DFT results

GLLB-SC gives calcite-type indium(III) borate a hole effective mass mh* harmonically averaged over directions of 1.556 m_e. DFT (LDA) predicts that h-zirconium ruthenium phosphide (+0.5% biaxial strain parallel to (11-20)) (remark: doubtful: the average over energy may be far from the value at the Fermi level itself, and can even change the other way) has a DOS within ~0.2 eV of EF of 0.648 states/eV per atom.